DFT results

Crystal  Space group  Method  Result
SnLi4S4  No. 62  r2SCAN+SOC  valence spin splitting 0.00 meV; valence spin splitting coefficient α 0.00 eV Å; conduction spin splitting 0.00 meV; conduction spin splitting coefficient α 0.00 eV Å
HgLaNa2F8  No. 2  r²SCAN  theoretical band gap 0.85 eV